Relaxed structures from a DFT study of interstitial Zn at the P core of the Lomer edge dislocation in GaP (F-43m)

They can include metastable forms and reference structures, such as a clean host or a free molecule. Learned potentials proposed many of the starting structures, and made any amorphous part.

The defect in the dipole's cell (Ga280P280Zn, charge -1, net moment 1 μB), relaxed in r2SCAN:
561
Lattice="19.1433 -19.3605 -1.9294 19.1434 19.3605 1.9258 0 0 15.4207" pbc="T T T"
Ga 19.176 -17.301 -0.002
P 17.383 -15.853 -0.002
P 21.189 -15.921 -0.002
Ga 19.66 -11.77 -0.002
Ga 23.495 -11.81 -0.002
Ga 15.909 -11.672 -0.002
Ga 12.144 -11.513 -0.001
P 25.491 -10.466 -0.003
P 21.596 -10.39 -0.003
P 10.206 -10.258 -0.001
P 14.076 -10.265 -0.002
P 17.821 -10.338 -0.002
Ga 8.294 -6.417 -0.001
Ga 12.119 -6.417 -0.001
Ga 15.872 -6.312 -0.002
Ga 19.596 -6.223 -0.002
Ga 23.456 -6.214 -0.004
Ga 27.397 -6.153 -0.022
Ga 31.303 -6.152 -0.022
P 10.206 -5.164 -0.001
P 6.458 -5.027 -0.001
P 13.955 -5.027 -0.001
P 17.658 -4.843 -0.002
P 21.471 -4.83 -0.001
P 25.361 -4.787 -0.005
P 33.339 -4.785 -0.005
P 29.35 -4.725 -0.044
Ga 8.996 -1.193 -0.002
Ga 11.417 -1.193 -0.001
Ga 5.325 -0.793 -0.001
Ga 15.088 -0.793 -0.002
Ga 1.472 -0.715 -0.001
Ga 18.941 -0.715 -0.003
Ga 22.822 -0.663 -0.005
Ga 35.879 -0.663 -0.007
Ga 26.714 -0.593 -0.005
Ga 31.985 -0.589 -0.006
P 18.796 -18.645 1.927
Ga 21.399 -14.555 1.926
Ga 17.592 -14.501 1.929
P 23.407 -13.207 1.925
P 19.55 -13.136 1.927
P 15.837 -12.996 1.926
Ga 10.207 -8.967 1.926
Ga 14.068 -8.971 1.925
Ga 17.826 -8.998 1.926
Ga 21.603 -8.999 1.925
Ga 25.491 -9.031 1.925
P 8.272 -7.707 1.926
P 12.141 -7.707 1.926
P 15.947 -7.628 1.926
P 19.692 -7.593 1.925
P 23.534 -7.618 1.925
P 27.418 -7.576 1.925
Ga 10.207 -3.884 1.926
Ga 6.577 -3.719 1.926
Ga 13.836 -3.719 1.926
Ga 17.461 -3.485 1.925
Ga 21.276 -3.452 1.925
Zn 29.34 -3.468 1.925
Ga 25.177 -3.39 1.925
Ga 33.521 -3.388 1.924
P 8.451 -2.432 1.926
P 11.962 -2.432 1.927
P 4.92 -2.131 1.927
P 15.493 -2.13 1.926
P 19.276 -2.065 1.926
P 23.124 -2.028 1.925
P 35.577 -2.027 1.924
P 27.115 -1.949 1.925
P 31.585 -1.944 1.924
Ga 29.349 -0.632 1.926
Ga 7.861 1.828 1.927
Ga 12.553 1.828 1.927
Ga 3.889 2.011 1.927
Ga 16.525 2.011 1.926
Ga 20.381 2.059 1.926
Ga 24.143 2.141 1.925
Ga 34.556 2.141 1.924
Ga 27.698 2.553 1.925
Ga 31.003 2.556 1.925
P 10.207 2.978 1.927
P 5.992 3.326 1.927
P 14.422 3.326 1.927
P 18.368 3.439 1.926
P 22.173 3.507 1.926
P 25.758 3.764 1.925
P 32.943 3.766 1.924
P 29.349 4.103 1.925
Ga 8.269 7.409 1.926
Ga 12.145 7.409 1.926
Ga 16.062 7.55 1.926
Ga 19.897 7.59 1.926
Ga 23.647 7.687 1.925
Ga 27.412 7.847 1.925
P 10.207 8.871 1.926
P 14.065 8.894 1.926
P 17.96 8.97 1.926
P 21.735 9.022 1.925
P 25.48 9.095 1.925
Ga 23.684 13.048 1.925
Ga 16.101 13.147 1.924
Ga 19.961 13.137 1.925
P 18.086 14.531 1.927
P 21.899 14.517 1.926
Ga 19.173 -17.3 3.855
P 17.379 -15.855 3.86
P 21.187 -15.921 3.854
Ga 19.661 -11.77 3.854
Ga 23.495 -11.81 3.853
Ga 15.909 -11.672 3.853
Ga 12.145 -11.512 3.852
P 25.491 -10.466 3.853
P 21.596 -10.39 3.853
P 10.206 -10.257 3.853
P 14.076 -10.264 3.853
P 17.821 -10.338 3.853
Ga 8.294 -6.417 3.854
Ga 12.119 -6.417 3.853
Ga 15.872 -6.312 3.853
Ga 19.596 -6.222 3.853
Ga 23.456 -6.213 3.854
Ga 27.397 -6.152 3.871
Ga 31.303 -6.152 3.87
P 10.206 -5.163 3.854
P 6.458 -5.027 3.854
P 13.955 -5.027 3.854
P 17.657 -4.843 3.853
P 21.471 -4.83 3.852
P 25.361 -4.786 3.854
P 33.338 -4.785 3.854
P 29.35 -4.725 3.894
Ga 8.996 -1.193 3.854
Ga 11.417 -1.193 3.855
Ga 5.326 -0.793 3.855
Ga 15.088 -0.793 3.854
Ga 1.473 -0.715 3.856
Ga 18.942 -0.715 3.854
Ga 22.823 -0.664 3.856
Ga 35.879 -0.663 3.855
Ga 26.714 -0.592 3.856
Ga 31.985 -0.589 3.855
P 7.427 0.511 3.854
P 12.987 0.511 3.854
P 3.523 0.664 3.855
P 16.89 0.665 3.854
P 20.762 0.715 3.854
P 24.619 0.823 3.859
P 34.083 0.822 3.857
P 28.224 1.273 3.873
P 30.477 1.275 3.871
Ga 10.207 4.446 3.854
Ga 6.153 4.71 3.855
Ga 14.261 4.71 3.854
Ga 18.158 4.806 3.854
Ga 21.965 4.859 3.857
Ga 25.658 5.086 3.853
Ga 33.042 5.088 3.852
Ga 29.35 5.353 3.853
P 8.248 5.962 3.854
P 12.166 5.962 3.854
P 16.149 6.154 3.854
P 20.007 6.225 3.855
P 23.72 6.363 3.852
P 27.419 6.565 3.852
P 31.281 6.565 3.851
Ga 10.207 10.32 3.854
Ga 14.066 10.33 3.854
Ga 17.954 10.361 3.854
Ga 21.731 10.362 3.853
Ga 25.488 10.389 3.852
P 16.022 11.743 3.854
P 23.609 11.732 3.852
P 12.139 11.784 3.854
P 19.864 11.768 3.853
Ga 18.282 15.909 3.853
Ga 22.096 15.875 3.853
P 20.281 17.296 3.853
P 18.785 -18.649 5.78
Ga 21.398 -14.555 5.781
Ga 17.591 -14.501 5.786
P 23.406 -13.208 5.78
P 19.549 -13.135 5.783
P 15.841 -12.991 5.784
Ga 10.206 -8.966 5.781
Ga 14.068 -8.97 5.78
Ga 17.826 -8.997 5.78
Ga 21.601 -9 5.781
Ga 25.483 -9.041 5.786
P 8.272 -7.706 5.781
P 12.141 -7.706 5.781
P 15.947 -7.627 5.781
P 19.692 -7.592 5.78
P 23.532 -7.62 5.781
P 27.408 -7.593 5.791
Ga 10.206 -3.885 5.782
Ga 6.575 -3.719 5.782
Ga 13.838 -3.719 5.782
Ga 17.467 -3.485 5.781
Ga 21.291 -3.453 5.779
Ga 25.232 -3.381 5.777
Ga 33.468 -3.38 5.777
Ga 29.348 -3.26 5.775
P 8.45 -2.432 5.782
P 11.963 -2.432 5.782
P 4.917 -2.132 5.782
P 15.497 -2.131 5.781
P 19.286 -2.067 5.78
P 23.149 -2.035 5.778
P 35.551 -2.034 5.777
P 27.158 -1.941 5.775
P 31.541 -1.94 5.774
Ga 7.86 1.828 5.782
Ga 12.554 1.827 5.782
Ga 3.887 2.01 5.783
Ga 16.527 2.01 5.782
Ga 20.384 2.06 5.782
Ga 24.153 2.136 5.786
Ga 34.547 2.136 5.785
Ga 27.688 2.571 5.788
Ga 31.011 2.573 5.787
P 10.207 2.978 5.782
P 5.991 3.325 5.782
P 14.423 3.325 5.782
P 18.37 3.439 5.782
P 22.178 3.505 5.788
P 25.749 3.777 5.789
P 32.951 3.778 5.787
P 29.349 4.113 5.783
Ga 8.269 7.409 5.783
Ga 12.145 7.409 5.782
Ga 16.062 7.55 5.782
Ga 19.896 7.591 5.782
Ga 23.647 7.688 5.78
Ga 27.412 7.849 5.779
P 10.207 8.871 5.782
P 14.065 8.894 5.782
P 17.96 8.971 5.782
P 21.735 9.023 5.78
P 25.48 9.096 5.78
Ga 23.684 13.048 5.78
Ga 16.1 13.148 5.782
Ga 19.96 13.138 5.78
P 18.085 14.531 5.78
P 21.899 14.517 5.78
Ga 19.166 -17.304 7.708
P 17.366 -15.866 7.708
P 21.183 -15.924 7.707
Ga 19.662 -11.768 7.708
Ga 23.492 -11.814 7.709
Ga 15.912 -11.665 7.709
Ga 12.145 -11.506 7.709
P 25.489 -10.473 7.711
P 21.597 -10.389 7.708
P 10.206 -10.254 7.709
P 14.077 -10.26 7.709
P 17.824 -10.334 7.709
Ga 8.294 -6.417 7.709
Ga 12.119 -6.417 7.709
Ga 15.873 -6.312 7.709
Ga 19.596 -6.222 7.708
Ga 23.455 -6.214 7.708
Ga 27.382 -6.144 7.71
Ga 31.318 -6.144 7.71
P 10.206 -5.164 7.709
P 6.458 -5.027 7.71
P 13.955 -5.027 7.709
P 17.659 -4.843 7.708
P 21.473 -4.83 7.707
P 25.359 -4.781 7.708
P 33.341 -4.78 7.707
P 29.35 -4.679 7.716
Ga 8.996 -1.193 7.709
Ga 11.418 -1.193 7.709
Ga 5.322 -0.794 7.71
Ga 15.091 -0.794 7.709
Ga 1.464 -0.717 7.71
Ga 18.949 -0.717 7.708
Ga 22.838 -0.672 7.706
Ga 35.862 -0.672 7.705
Ga 26.787 -0.589 7.701
Ga 31.912 -0.587 7.7
P 7.425 0.51 7.709
P 12.989 0.51 7.709
P 3.518 0.662 7.71
P 16.896 0.663 7.708
P 20.772 0.711 7.708
P 24.656 0.79 7.705
P 34.044 0.791 7.703
P 28.231 1.288 7.71
P 30.471 1.291 7.71
Ga 10.207 4.444 7.71
Ga 6.152 4.709 7.71
Ga 14.262 4.709 7.709
Ga 18.159 4.805 7.709
Ga 21.965 4.859 7.714
Ga 25.654 5.095 7.712
Ga 33.046 5.096 7.711
Ga 29.35 5.365 7.706
P 8.247 5.96 7.709
P 12.166 5.96 7.709
P 16.15 6.153 7.709
P 20.007 6.226 7.711
P 23.716 6.369 7.711
P 27.416 6.572 7.709
P 31.283 6.572 7.708
Ga 10.207 10.313 7.713
Ga 14.074 10.319 7.715
Ga 17.955 10.361 7.709
Ga 21.731 10.364 7.707
Ga 25.488 10.39 7.707
P 16.024 11.741 7.71
P 23.609 11.733 7.707
P 12.149 11.768 7.72
P 19.864 11.769 7.708
Ga 18.266 15.907 7.707
Ga 22.089 15.875 7.708
P 20.271 17.293 7.708
P 18.785 -18.649 9.636
Ga 21.396 -14.557 9.634
Ga 17.591 -14.501 9.631
P 23.404 -13.211 9.635
P 19.549 -13.136 9.633
P 15.841 -12.991 9.633
Ga 10.206 -8.966 9.638
Ga 14.068 -8.97 9.637
Ga 17.826 -8.996 9.637
Ga 21.602 -9 9.636
Ga 25.484 -9.038 9.635
P 8.271 -7.706 9.638
P 12.141 -7.706 9.637
P 15.947 -7.627 9.637
P 19.692 -7.592 9.636
P 23.533 -7.619 9.635
P 27.414 -7.582 9.635
Ga 10.206 -3.884 9.637
Ga 6.575 -3.718 9.637
Ga 13.838 -3.718 9.637
Ga 17.468 -3.485 9.636
Ga 21.292 -3.454 9.636
Ga 25.23 -3.381 9.635
Ga 33.469 -3.38 9.635
Ga 29.35 -3.246 9.635
P 8.45 -2.432 9.636
P 11.963 -2.432 9.637
P 4.916 -2.132 9.637
P 15.497 -2.132 9.636
P 19.287 -2.068 9.636
P 23.15 -2.035 9.636
P 35.55 -2.035 9.634
P 27.155 -1.935 9.635
P 31.544 -1.934 9.635
Ga 7.858 1.826 9.637
Ga 12.556 1.826 9.636
Ga 3.883 2.009 9.637
Ga 16.53 2.009 9.636
Ga 20.391 2.057 9.636
Ga 24.174 2.117 9.636
Ga 34.526 2.118 9.634
Ga 27.702 2.568 9.635
Ga 30.999 2.57 9.635
P 10.207 2.976 9.636
P 5.988 3.324 9.637
P 14.425 3.324 9.636
P 18.375 3.437 9.636
P 22.191 3.494 9.636
P 25.758 3.769 9.635
P 32.942 3.77 9.634
P 29.35 4.12 9.635
Ga 8.268 7.404 9.638
Ga 12.146 7.404 9.638
Ga 16.065 7.546 9.638
Ga 19.894 7.593 9.636
Ga 23.644 7.695 9.636
Ga 27.411 7.854 9.635
P 10.207 8.866 9.639
P 14.069 8.887 9.639
P 17.959 8.971 9.637
P 21.732 9.027 9.636
P 25.479 9.1 9.636
Ga 23.684 13.048 9.636
Ga 16.101 13.147 9.636
Ga 19.96 13.138 9.636
P 18.084 14.531 9.636
P 21.898 14.517 9.636
Ga 19.172 -17.301 11.562
P 17.379 -15.855 11.557
P 21.187 -15.922 11.563
Ga 19.659 -11.771 11.562
Ga 23.491 -11.815 11.561
Ga 15.909 -11.672 11.564
Ga 12.145 -11.512 11.565
P 25.488 -10.474 11.56
P 21.595 -10.391 11.562
P 10.206 -10.257 11.565
P 14.076 -10.264 11.565
P 17.821 -10.338 11.564
Ga 8.293 -6.417 11.565
Ga 12.119 -6.416 11.565
Ga 15.873 -6.312 11.564
Ga 19.597 -6.222 11.564
Ga 23.455 -6.214 11.563
Ga 27.382 -6.144 11.56
Ga 31.318 -6.144 11.56
P 10.206 -5.163 11.565
P 6.458 -5.026 11.565
P 13.955 -5.026 11.564
P 17.659 -4.843 11.564
P 21.473 -4.829 11.564
P 25.359 -4.781 11.563
P 33.341 -4.78 11.563
P 29.35 -4.679 11.554
Ga 8.996 -1.193 11.564
Ga 11.418 -1.193 11.565
Ga 5.322 -0.794 11.565
Ga 15.091 -0.793 11.564
Ga 1.464 -0.717 11.565
Ga 18.949 -0.716 11.564
Ga 22.838 -0.672 11.565
Ga 35.863 -0.671 11.563
Ga 26.787 -0.589 11.57
Ga 31.912 -0.587 11.569
P 7.424 0.51 11.565
P 12.989 0.51 11.564
P 3.517 0.663 11.565
P 16.896 0.663 11.564
P 20.772 0.712 11.564
P 24.656 0.79 11.567
P 34.044 0.791 11.565
P 28.231 1.288 11.56
P 30.471 1.291 11.559
Ga 10.207 4.442 11.564
Ga 6.151 4.707 11.564
Ga 14.263 4.707 11.564
Ga 18.161 4.803 11.563
Ga 21.966 4.859 11.558
Ga 25.654 5.095 11.559
Ga 33.046 5.096 11.558
Ga 29.35 5.365 11.564
P 8.247 5.957 11.564
P 12.167 5.957 11.564
P 16.153 6.149 11.563
P 20.008 6.225 11.561
P 23.716 6.369 11.56
P 27.416 6.572 11.561
P 31.283 6.572 11.561
Ga 10.207 10.314 11.564
Ga 14.073 10.322 11.564
Ga 17.954 10.361 11.564
Ga 21.73 10.364 11.564
Ga 25.488 10.39 11.564
P 16.023 11.742 11.564
P 23.609 11.733 11.564
P 12.143 11.778 11.564
P 19.864 11.769 11.564
Ga 18.265 15.907 11.564
Ga 22.089 15.875 11.564
P 20.269 17.293 11.563
P 18.796 -18.645 13.49
Ga 21.398 -14.555 13.49
Ga 17.591 -14.501 13.488
P 23.407 -13.208 13.491
P 19.549 -13.136 13.49
P 15.836 -12.997 13.492
Ga 10.207 -8.967 13.492
Ga 14.068 -8.971 13.492
Ga 17.825 -8.998 13.491
Ga 21.601 -9.001 13.49
Ga 25.482 -9.042 13.484
P 8.272 -7.707 13.492
P 12.141 -7.707 13.492
P 15.947 -7.628 13.492
P 19.691 -7.593 13.491
P 23.532 -7.621 13.489
P 27.408 -7.593 13.48
Ga 10.206 -3.884 13.492
Ga 6.575 -3.718 13.492
Ga 13.838 -3.718 13.492
Ga 17.467 -3.485 13.491
Ga 21.291 -3.453 13.492
Ga 25.231 -3.381 13.493
Ga 33.468 -3.38 13.493
Ga 29.349 -3.261 13.495
P 8.45 -2.431 13.492
P 11.963 -2.432 13.492
P 4.916 -2.131 13.493
P 15.497 -2.131 13.492
P 19.286 -2.067 13.492
P 23.149 -2.034 13.493
P 35.551 -2.034 13.492
P 27.158 -1.942 13.496
P 31.541 -1.939 13.496
Ga 7.86 1.827 13.492
Ga 12.555 1.827 13.492
Ga 3.887 2.01 13.492
Ga 16.527 2.01 13.491
Ga 20.385 2.059 13.489
Ga 24.153 2.136 13.486
Ga 34.547 2.136 13.483
Ga 27.689 2.57 13.484
Ga 31.012 2.574 13.482
P 10.207 2.976 13.492
P 5.99 3.324 13.492
P 14.423 3.324 13.492
P 18.371 3.438 13.491
P 22.178 3.505 13.484
P 25.75 3.776 13.483
P 32.951 3.779 13.481
P 29.349 4.113 13.487
Ga 8.268 7.404 13.491
Ga 12.146 7.404 13.49
Ga 16.066 7.545 13.49
Ga 19.897 7.59 13.489
Ga 23.648 7.687 13.491
Ga 27.412 7.849 13.492
P 10.207 8.866 13.49
P 14.069 8.887 13.489
P 17.961 8.969 13.491
P 21.736 9.022 13.491
P 25.48 9.096 13.491
Ga 23.684 13.049 13.491
Ga 16.101 13.147 13.492
Ga 19.96 13.138 13.492
P 18.084 14.531 13.492
P 21.897 14.517 13.491
P 7.427 0.511 15.42
P 12.987 0.511 15.42
P 3.523 0.664 15.42
P 16.89 0.665 15.419
P 20.761 0.715 15.418
P 24.619 0.823 15.413
P 34.082 0.822 15.411
P 28.227 1.271 15.399
P 30.48 1.277 15.397
Ga 10.207 4.444 15.419
Ga 6.152 4.709 15.42
Ga 14.262 4.709 15.419
Ga 18.159 4.805 15.419
Ga 21.965 4.859 15.416
Ga 25.658 5.086 15.418
Ga 33.042 5.088 15.417
Ga 29.35 5.353 15.417
P 8.247 5.96 15.42
P 12.166 5.961 15.42
P 16.15 6.153 15.419
P 20.007 6.225 15.418
P 23.72 6.363 15.418
P 27.419 6.565 15.418
P 31.281 6.565 15.418
Ga 10.207 10.313 15.415
Ga 14.075 10.319 15.413
Ga 17.956 10.359 15.418
Ga 21.732 10.362 15.418
Ga 25.489 10.389 15.419
P 16.025 11.74 15.418
P 23.61 11.732 15.418
P 12.149 11.768 15.409
P 19.865 11.767 15.419
Ga 18.266 15.908 15.42
Ga 22.089 15.875 15.419
P 20.271 17.294 15.419
